First-principles data

crystal & space group & theory & result \\
\hline
Ba$_{2}$PaIrS$_{6}$ & Fm-3m & r2SCAN shifted to the HSE06 gap & long-wavelength refractive index 2.84; ε$_{∞}$ 8.05; n(589 nm) 3.29; lowest photon energy with direct absorption coefficient α$_{dir}$ ≥ 1 μm⁻¹ 2.35 eV; computed absorption onset relative to the band gap 0.17 eV; lowest photon energy with direct absorption coefficient α$_{dir}$ ≥ 10 μm⁻¹ 2.51 eV \\
SrZnNpO$_{5}$ & C2/c & r2SCAN shifted to the HSE06 gap & long-wavelength refractive index 1.99; ε$_{∞}$ 3.98; n(589 nm) 2.05; zero-frequency electronic birefringence Δn(0) 0.076; double refraction for 589 nm light 0.075; Abbe number V$_{d}$ 24 \\
Sr$_{2}$AcAlO$_{5}$ & I4/mcm & r2SCAN shifted to the HSE06 gap & long-wavelength refractive index 1.88; ε$_{∞}$ 3.53; n(589 nm) 1.91; zero-frequency electronic birefringence Δn(0) 0.006; double refraction for 589 nm light 0.007; Abbe number V$_{d}$ 50 \\
KMo$_{2}$O$_{2}$Cl$_{7}$ & C2/c & r2SCAN+U+rVV10 shifted to the HSE06 gap & long-wavelength refractive index 1.92; ε$_{∞}$ 3.69; n(589 nm) 1.99; zero-frequency electronic birefringence Δn(0) 0.087; double refraction for 589 nm light 0.117; Abbe number V$_{d}$ 16 \\
Ag$_{2}$CdGeS$_{4}$ & Pna2$_{1}$ & r2SCAN shifted to the HSE06 gap & long-wavelength refractive index 2.44; ε$_{∞}$ 5.93; n(589 nm) 2.72; zero-frequency electronic birefringence Δn(0) 0.039; double refraction for 589 nm light 0.055; lowest photon energy with direct absorption coefficient α$_{dir}$ ≥ 1 μm⁻¹ 2.06 eV \\
Rb$_{3}$Ag$_{2}$SrF$_{9}$ & C2/m & r2SCAN shifted to the HSE06 gap & long-wavelength refractive index 2.75; ε$_{∞}$ 7.56; zero-frequency electronic birefringence Δn(0) 0.807; double refraction for 589 nm light 2.053; lowest photon energy with direct absorption coefficient α$_{dir}$ ≥ 1 μm⁻¹ 0.80 eV; computed absorption onset relative to the band gap 0.00 eV \\
SrGeO$_{3}$ & R-3 & r2SCAN shifted to the HSE06 gap & long-wavelength refractive index 1.85; ε$_{∞}$ 3.41; n(589 nm) 1.87; zero-frequency electronic birefringence Δn(0) 0.021; double refraction for 589 nm light 0.023; Abbe number V$_{d}$ 50 \\
Li$_{3}$Sr$_{2}$PaSe$_{6}$ & C2/m & r2SCAN+rVV10 shifted to the HSE06 gap & long-wavelength refractive index 2.33; ε$_{∞}$ 5.41; n(589 nm) 2.49; zero-frequency electronic birefringence Δn(0) 0.007; double refraction for 589 nm light 0.015; lowest photon energy with direct absorption coefficient α$_{dir}$ ≥ 1 μm⁻¹ 2.92 eV \\